DFT results

CoFe₃PtNi₃ (space group Cm) | PBEsol | lattice constant a: 8.750 Å | unit-cell edge length b: 5.034 Å | c-axis lattice parameter: 4.398 Å | ρ_calc: 10.88 g/cm^3 | mean distance to the closest neighbouring atom: 2.480 Å | mean nearest-neighbour (NN) distance of cobalt for a coordination number of 12: 2.523 Å
Ga₂AlPSb₂ (space group Cm), tellurium at the antimony position (TeSb), site fraction 1/10 | r2SCAN+D3(BJ) (remark: doubtful) | energy of substitution: 0.53 eV
(110)-oriented VNi₅ surface (space group C2/m), 12.5 Å slab | PBEsol | DOS within ~0.2 eV of EF: 1.077 states/eV per atom
Ca3Pd (space group Pnma) | r²SCAN | ΔEf: -0.43 eV per atom
Ge₃Si₂ (space group I4₁/amd) | PBEsol | volume per atom: 21.6 Å³/atom
Hf3Rh2CuGaAl2 (space group Cm), neutral Rh vacancy, 27-atom cell | PBEsol | DOS within ~0.4 eV of EF: 0.387 states/eV per atom
InGaAlP₃ (space group Cmc2₁) | HSE06 | calculated band-gap energy: 2.22 eV
cubic BaSi₂, neutral nitrogen interstitial (Nᵢ), 24 atoms per supercell | r2SCAN+rVV10 | calculated largest spacing between adjacent energy levels near the Fermi level: 0.305 eV | calculated energy of the lowest unoccupied state relative to the highest occupied state: 0.000 eV [experiment: undoped BaSi2 (phase not stated): band gap 1.3 eV (indirect, approximate)]
PtPdSi (space group Pnma) | r²SCAN | DOS within ~0.4 eV of EF: 0.178 states/eV per atom
Sr₂Ag₄SnGe₃ (space group P-4m2), neutral germanium-on-silver antisite defect (GeAg) (site 3 of 3), 30 atoms per supercell | rev-vdW-DF2 | DOS within ~0.4 eV of EF: 0.387 states/eV per atom
MnPt₄Ni₄ (space group I4/mmm) | r²SCAN | ΔEf: -0.19 eV per atom
(100)-oriented SrAg₂Zn₂ surface (space group P4/nmm), 8.9 Å slab | BEEF-vdW | vacuum work function: 3.59 eV